First-principles data

| Compound | Space group | Theory | Result |
|---|---|---|---|
| C14H10Cl2O2 | P-1 | r2SCAN+rVV10 | m_h at 10° to [100] 3.0 m_0; effective mass of holes in a direction inclined at 15° to [111] 8.9 m_0; effective mass of holes in a direction inclined at 12° to [01−1] 46 m_0 |
| Cs2LiBi | Cmcm | r2SCAN+rVV10 | c-axis hole effective mass 2.2 m_0; effective mass of holes in the a direction 4.8 m_0; hole mass along the b-axis 7.1 m_0 |
| Bi2Na2K3Cs | P3m1, No. 156 | r2SCAN+rVV10 | hole effective mass m_h* in the (001) plane 1.7 m_0; c-axis hole effective mass 5.5 m_0 |
| BaSr4H10 | R-3m | DFT (r2SCAN) | hole effective mass m_h* in the (001) plane 0.42 m_0; c-axis hole effective mass 0.44 m_0 |